Computed values

Crystal	Case	Functional	Remark	Result
aqueous-phase reaction of H2O with the hydrogen-terminated Si10 cage that cleaves the Si(OH)F-Si bond at an edge site representing the (100) surface	3 further explicit waters, in pure water, an alternative to the lowest path found, associative path	ωB97M-V/SMD//B3LYP-D4	this method missed its lab check	maximum Gibbs energy rise from the reactants or any minimum to a later transition state at 25 °C 74.6 kJ mol⁻¹
the aqueous cleavage of the Zr-O bond of ZrF3-OZr(OH)3 (a cluster model of ZrO2) by F⁻	3 further explicit waters, etchant at 1 mol/L, an alternative to the lowest path found, a path on which the metal first binds the new group	ωB97M-V/SMD//B3LYP-D4	this method missed its lab check; the metal has fewer neighbors than in many solids, so may react far more easily than its film; the metal may hold too few waters; ωB97M-V's barriers on metals are below measured ones; forms with a further bridge, which can be much lower, were left out	maximum Gibbs energy rise from the reactants or any minimum to a later transition state at 25 °C 69.2 kJ mol⁻¹
aqueous cleavage of the Si-N bond of Si(NH2)2(OH)-NHSiH3 (a cluster model of silicon nitride) by water (helped by NH4⁺)	3 further explicit waters, etchant at 1 mol/L, an alternative to the lowest path found, associative path	PBE0-D3(BJ)/SMD//B3LYP-D4	this method missed its lab check; a structure keeps a stray imaginary mode; ωB97M-V's Si-N barriers are far below those from measured etch rates	maximum Gibbs energy rise from the reactants or any minimum to a later transition state at 25 °C 44.2 kJ mol⁻¹
H2O2-induced Si–Ge bond oxidation with F⁻ participation in aqueous medium for a cluster mimicking SiGe (SiH2(GeH3)-GeH3)	3 further explicit waters, etchant at 1 mol/L, its parts already together, multistep oxidation	r2SCAN-D4/SMD//B3LYP-D4	this method missed its lab check; ωB97M-V's barriers for Ge and SiGe are far above those from measured etch rates	maximum Gibbs energy rise from the reactants or any minimum to a later transition state at 25 °C 70.6 kJ mol⁻¹; base-10 logarithm of the per-bond Eyring rate in s⁻¹ at 25 °C and a pre-associated etchant concentration of 1 mol L⁻¹ 0.4
the aqueous cleavage of the Sn-O bond of Sn(OH)3-OSn(OH)3 (a cluster model of SnO2) by OH⁻	3 further explicit waters, etchant at 1 mol/L, hydrolysis	ωB97M-V/SMD//B3LYP-D4	this method missed its lab check; the metal has fewer neighbors than in many solids, so may react far more easily than its film; the metal may hold too few waters; ωB97M-V's barriers on metals are below measured ones; forms with a further bridge, which can be much lower, were left out	maximum Gibbs energy rise from the reactants or any minimum to a later transition state at 25 °C 43.9 kJ mol⁻¹; decadic logarithm of the Eyring–Polanyi rate per bond in s⁻¹ at 25 °C with etchant at 1 mol dm⁻³ 5.1
reaction of water with SiF3–CH(SiH3)2 (model compound for SiC or SiCO) that cleaves the Si–C linkage in aqueous solution	3 further explicit waters, in pure water, associative path	ωB97M-V/C-PCM//B3LYP-D4	this method missed its lab check	maximum Gibbs energy rise from the reactants or any minimum to a later transition state at 25 °C 154.0 kJ mol⁻¹; common logarithm of the transition-state theory (TST) rate per bond per second in pure water at 25 °C -14.2
rupture of the Y–O linkage of Y(OH)2(H2O)–OSi(OH)3 (a molecular model of yttrium silicate) on reaction with HF in water	3 further explicit waters, etchant at 1 mol/L, an alternative to the lowest path found, a path on which the metal first binds the new group	LC-ωPBE-D3(BJ)/SMD//B3LYP-D4	this method missed its lab check; the metal has fewer neighbors than in many solids, so may react far more easily than its film; the metal may hold too few waters; ωB97M-V's barriers on metals are below measured ones; forms with a further bridge, which can be much lower, were left out	maximum Gibbs energy rise from the reactants or any minimum to a later transition state at 25 °C 52.0 kJ mol⁻¹
aqueous cleavage of the Si-O bond of Si(OH)2-O in the ring Si(OH)2O(Si(OH)2O) (a cluster model of strained SiO2) by OH⁻	3 further explicit waters, etchant at 1 mol/L, associative path	PBE0-D3(BJ)/SMD//B3LYP-D4	this method missed its lab check	maximum Gibbs energy rise from the reactants or any minimum to a later transition state at 25 °C 40.8 kJ mol⁻¹; decadic logarithm of the Eyring–Polanyi rate per bond in s⁻¹ at 25 °C with etchant at 1 mol dm⁻³ 5.7
aqueous-phase Si–Si bond scission by water (aided by H3PO4) in the Si(SiH3)2(OH)-SiH3 cluster model of Si	3 further explicit waters, etchant at 1 mol/L, an alternative to the lowest path found, associative path	PBE0-D3(BJ)/SMD//B3LYP-D4	this method missed its lab check; a structure keeps a stray imaginary mode	maximum Gibbs energy rise from the reactants or any minimum to a later transition state at 25 °C 123.1 kJ mol⁻¹
the aqueous cleavage of the Si-O bond of Si(OH)3-OB(OH)2 (a cluster model of borosilicate glass) by OH⁻	3 further explicit waters, etchant at 1 mol/L, associative path	DLPNO-CCSD(T)/CBS//B3LYP-D4 plus ωB97M-V/SMD solvation	this method missed its lab check	maximum Gibbs energy rise from the reactants or any minimum to a later transition state at 25 °C 59.7 kJ mol⁻¹; decadic logarithm of the Eyring–Polanyi rate per bond in s⁻¹ at 25 °C with etchant at 1 mol dm⁻³ 2.3
aqueous cleavage of the Si-N bond of Si(SiH3)(NH2)2-NHSiH3 (a cluster model of silicon-rich nitride) by HF with H3O⁺	3 further explicit waters, etchant at 1 mol/L, its parts already together, an alternative to the lowest path found, associative path	LC-ωPBE-D3(BJ)/SMD//B3LYP-D4	this method missed its lab check; ωB97M-V's Si-N barriers are far below those from measured etch rates	maximum Gibbs energy rise from the reactants or any minimum to a later transition state at 25 °C 35.2 kJ mol⁻¹
aqueous cleavage of the Si-H bond of Si(OSiH3)3-H (a cluster model of silicon's native oxide) by water (helped by H3PO4)	3 further explicit waters, etchant at 1 mol/L, associative path	r2SCAN-D4/SMD//B3LYP-D4	this method missed its lab check	maximum Gibbs energy rise from the reactants or any minimum to a later transition state at 25 °C 90.3 kJ mol⁻¹; decadic logarithm of the Eyring–Polanyi rate per bond in s⁻¹ at 25 °C with etchant at 1 mol dm⁻³ -3.0
aqueous PO(OH)2-OPO(OH)2 + HF2⁻ reaction (P–O cleavage, cluster model of phosphosilicate glass)	3 further explicit waters, etchant at 1 mol/L, associative path	ωB97M-V/C-PCM//B3LYP-D4	this method missed its lab check	maximum Gibbs energy rise from the reactants or any minimum to a later transition state at 25 °C 80.3 kJ mol⁻¹; decadic logarithm of the Eyring–Polanyi rate per bond in s⁻¹ at 25 °C with etchant at 1 mol dm⁻³ -1.3
splitting of the silicon model compound Si(SiH3)2(OH)-SiH3 at the Si-Si bond by the F⁻ anion in water	2 further explicit waters, etchant at 1 mol/L, associative path	ωB97M-V/SMD//B3LYP-D4	this method missed its lab check	maximum Gibbs energy rise from the reactants or any minimum to a later transition state at 25 °C 44.9 kJ mol⁻¹; decadic logarithm of the Eyring–Polanyi rate per bond in s⁻¹ at 25 °C with etchant at 1 mol dm⁻³ 4.9; log_10 of the per-bond second-order Eyring rate constant (M⁻¹ s⁻¹) at 25 °C in the dilute limit 4.9
the aqueous cleavage of the Si-Si bond of SiH3-SiH3 (a cluster model of silicon) by water (helped by F⁻)	3 further explicit waters, etchant at 1 mol/L, an alternative to the lowest path found, associative path	PBE0-D3(BJ)/SMD//B3LYP-D4	this method missed its lab check	maximum Gibbs energy rise from the reactants or any minimum to a later transition state at 25 °C 100.5 kJ mol⁻¹
aqueous-phase Si–O bond scission by H3PO4 in the Si model cluster SiH2(SiH3)-OH	3 further explicit waters, etchant at 1 mol/L, associative path	LC-ωPBE-D3(BJ)/SMD//B3LYP-D4	this method missed its lab check	maximum Gibbs energy rise from the reactants or any minimum to a later transition state at 25 °C 49.5 kJ mol⁻¹; decadic logarithm of the Eyring–Polanyi rate per bond in s⁻¹ at 25 °C with etchant at 1 mol dm⁻³ 4.1